SrCd2Ga2 intermetallic (space group I4/mmm, tetragonal), r2SCAN structure; r2SCAN + spin-orbit coupling + Boltzmann transport with a constant mean free path (remark: the same calculation in r2SCAN missed its lab check); ordinary low-field Hall coefficient R_H for B ∥ a at 295 K (negative for electrons) 2.26 ×10⁻¹⁰ m³/C; R_H (ordinary, B → 0, B ∥ c, T = 295 K, negative if electron-like) 1.02 ×10⁻¹⁰ m³/C; ordinary Hall coefficient R_0 in the weak-field limit at 295 K, averaged over directions (negative for electron-like carriers) 1.85 ×10⁻¹⁰ m³/C
the aqueous cleavage of the Ge-Sn bond of GeH2(OH)-SnH3 (a cluster model of GeSn) by HF, 3 further explicit waters, etchant at 1 mol/L, an alternative to the lowest path found, associative path; ωB97M-V/C-PCM//B3LYP-D4 (remark: this method missed its lab check; rough, as a constrained structure stands in for a saddle); maximum Gibbs energy rise from the reactants or any minimum to a later transition state at 25 °C 127.5 kJ mol⁻¹
clean Cu(111), reaction Hf(OiPr)4 → C12H27HfO4* + H* (by C-H scission; Hf(OiPr)4 = tetraisopropoxohafnium) at a full inhibitor layer of aniline (bound by aniline → C6H6N* + ½ H2; 5.4 per nm²), 1.48 nm² cell; r2SCAN+rVV10 (remark: a surface atom is drawn up, over an unknown barrier; an unconfirmed saddle; the inhibitors move aside, over an unknown barrier); Bader partial charge on the reacting C atom in the transition-state structure 0.84 e; Bader partial charge on the reacting H atom in the transition-state structure -0.48 e
the aqueous conversion of [Ce(C6H5O7)(H2O)6] (capped square antiprismatic, doublet, ligand bound by 1 alcohol OH and 2 carboxyl O, protonated at coordinated alcohol O) to [Ce(C6H5O7)(H2O)5] (dodecahedral, doublet, ligand bound by 3 carboxyl O, protonated at alcohol O), balanced by liquid water; ligand, in any protonation state: citrate; r2SCAN-D4/SMD//B3LYP-D4 with no outer waters (remark: not checked against measurements; Ce's f orbital was held fixed, which can move it by several kJ/mol); standard Gibbs free energy change at 25 °C 1.4 kJ mol⁻¹
polar orthorhombic ZrO2 (space group 29) with cation-site In at 6.25% and compensating O vacancies on 1.56% of the O sublattice, (111) film at -2% biaxial strain, one quasi-random Zr30In2O63 cell; DFT (LDA) (remark: not checked against measurements); a 5.175 Å; b lattice parameter 4.991 Å; c-axis lattice constant 5.020 Å
amorphous InGaZnO4, H atom (of a hydroxyl; nearest O at 0.984 and 1.83 Å; its O has Ga at 1.89 Å (which has 4 O), In at 2.25 Å (6 O)) at interstitial H (charge -1; as a hydroxyl; nearest metals Ga at 2.5 Å, In at 2.7 Å, In at 2.9 Å, In at 2.9 Å and Zn at 3.0 Å); HSE06 on r2SCAN geometries (remark: such values missed their lab check, which had only other elements; a learned potential made the glass; it may ionize in a larger cell; metals trap two of the electrons, and in HSE06 such forms are almost never as stable as charge +1; includes a lasting rearrangement of the glass); ²H quadrupole coupling constant C_Q 0.233 MHz; EFG tensor asymmetry 0.05
gaseous In(allyl)3⁻, doublet, anion of: tris(allyl)indium; ωB97X-D3(BJ); Hirshfeld charge on In 0.20 e; Hirshfeld charge on each allyl ligand -0.40 e; In Hirshfeld spin population 0.67; Hirshfeld spin population on each allyl ligand 0.11
copper on Si sites in the tetragonal MoSi2(110) / Ti-terminated TiN(111) coincidence interface, one solute atom per 0.71 nm², matched at 4:9 surface cells, rotated by 0.1°, TiN strained by 0.9% and 0.6%; DFT-PBEsol (remark: the same calculation in r2SCAN missed its lab check; an idealized interface, with no sites tried inside the TiN; the conductor would break within itself first); Δ(2γ_int) per solute atom in the Rice-Wang model, solute on the TiN fracture surface (negative = embrittling) 0.62 eV